With LAK on r2SCAN geometries, we obtain for an O atom (bonded to 2 In and 2 Zn; 2.44 Å from the defect) at an O vacancy (charge +2; the missing O was bonded to 2 In, 1 Ga and 1 Zn; nearest metals Zn at 2.2 Å, In at 2.5 Å, In at 2.6 Å, Ga at 3.0 Å and Ga at 3.3 Å) in low-density amorphous InGaZnO$_{4}$ (5.53 g/cm³) (remark: such values missed their lab check; a learned potential made the glass; includes a lasting rearrangement of the glass) a C_Q (e²qQ/h) of ¹⁷O of 2.59 MHz.

Calculations on ZrCp(NMe2)3 adsorbed on Si0.5Ge0.5(100)-(2×1), with one Cl on each dimer atom (non-dissociative adsorption, θ = 0.82 nm⁻²) with r2SCAN+rVV10 (remark: the gap nearly closes, so it's sensitive to the cell and method; one random arrangement of the alloy) yield a surface preparation energy (distortion to the adsorption geometry) of 0.01 eV, a molecular deformation energy on adsorption of 0.03 eV, an interaction energy between the deformed adsorbate and the deformed surface of -0.65 eV and a nonlocal correlation contribution to the adsorption energy (dispersion) of -0.49 eV.